Relaxed structures from a DFT study of the aqueous cleavage of the Si-Ge bond of SiH2F-GeH3 (a cluster model of SiGe) by F⁻; 3 further explicit waters

They can include metastable forms and fragments. Learned potentials proposed many of the starting structures.

An intermediate (2 F, 1 Ge, 11 H, 3 O and 1 Si atoms, charge -1, singlet), relaxed in B3LYP-D4 in a continuum of water:
18
pbc="F F F"
F -2.397 -1.898 -0.759
Si -1.088 -1.341 0.053
Ge 0.129 0.886 -2.889
F -1.188 -2.253 1.391
O 0.865 -0.459 1.344
O -0.324 0.323 3.729
O 1.853 1.605 -0.078
H -1.423 0.056 0.321
H 0.036 -1.754 -0.787
H -0.466 1.831 -4.037
H 0.624 -0.251 -3.904
H -1.27 0.169 -2.583
H 1.268 0.308 0.85
H 1.579 -1.106 1.449
H 0.106 0.04 2.889
H -1.201 -0.087 3.7
H 1.526 2.455 0.257
H 1.372 1.476 -0.947
